First-principles data

DFT-r2SCAN gives KHg2 [Imma] a total magnetic moment per atom of 0.00 μ_B/atom. r²SCAN+rVV10 gives ThBeGe [P6_3/mmc] (wavelength: 633, thickness: 10) a minimum plasma frequency over polarization directions of 2.97 eV, a reflectance (633 nm) of 54 %, a localized surface plasmon resonance quality factor −ε1/ε2 at 633 nm of 0.00, a CIE 1976 lightness (L*) of 77, a CIE a* of -1 and a CIE b* of 6.